[r²SCAN] NaAg5In (space group I-4m2): B_0 = 72 GPa
[HSE] rhombohedral O9Sc4Sr3 (space group R3): calculated lowest direct bandgap = 5.13 eV